According to PBEsol, NbPSe (P4/nmm, no. 129) (lattice fixed to that of UPSe) has a DOS within ~0.2 eV of EF of 0.699 states/eV per atom.

According to Stillinger-Weber (force field), ordered Cd0.5Zn0.5Se0.875Te0.125 (Pmm2, no. 25) has a lowest zone-centre optic mode frequency (negative when imaginary) of 60.04 1/cm.

At the HSEsol level, MgCr5Te8 (F-43m, no. 216) shows a maximum site-projected spin moment of 3.886 μB.

At the SevenNet-0 (machine-learned potential) level, NbRuMo4 (Cmmm, no. 65) shows a bulk modulus K of 243 GPa.

According to rev-vdW-DF2, H2Zn2O3 (P-3m1, no. 164) has a VRH shear modulus G of 29.42 GPa, an E_VRH of 77.13 GPa, a single-crystal elastic constant C11 of 168.2 GPa, a single-crystal elastic constant C12 of 80.30 GPa and a single-crystal elastic constant C13 of 21.71 GPa.

At the PBEsol+SOC level, TiSi3TaC5 (P3m1, no. 156) shows a DOS within ~0.2 eV of EF of 0.294 states/eV per atom.

At the LDA level, FeTi2Si2 (Immm) (remark: doubtful: it includes the strain energy of another functional's geometry) shows an E_form of -0.78 eV per atom.

At the PBEsol level, LiCa2AgCl6 (R3, no. 146) (-1% (0001) biaxial strain) shows a computed electronic band gap of 3.65 eV.